Task: estimate the r2SCAN ΔSCF on r2SCAN+rVV10 geometries result for a surface Ru atom (bonded to H, O and 9 Ru; 1.1 Å below the adsorbate-free surface's top heavy atom) beside the adsorbed product of the step MeOH → OMe* + H* (MeOH dissociates at a bond to H) on Ru(0001), with a quarter layer of O in hcp hollows (2×2) (coverage 0.99 per nm²) (remark: the product may have lower forms).
Answer: Ru 3d5/2 core-level binding energy (CLBE, Fermi-level reference, aligned to one measured peak) 280.00 eV, Ru 3d5/2 core-level shift with respect to the substrate line 0.01 eV, Ru 3d5/2 initial-state shift vs. the substrate line 0.10 eV and final-state contribution to the Ru 3d5/2 core-level shift relative to the substrate peak -0.09 eV